Task: estimate the r2SCAN with half a core hole result for an O atom (of a hydroxyl; neighbours Ga at 1.90 Å (which has 4 O), In at 2.17 Å (5 O); H at 0.981 Å; 0.98 Å from the defect) at interstitial H (charge +1; as a hydroxyl; nearest metals Ga at 2.5 Å, Ga at 2.6 Å, In at 2.6 Å, Ga at 2.9 Å and Zn at 3.1 Å) in InGaZnO4 in the amorphous phase (1 eV broadening, energy scale calibrated to ZnO's measured peak) (remark: not checked against measurements; a learned potential made the glass).
Answer: O K-edge peak absorption cross section (single peak) 1.45 Mb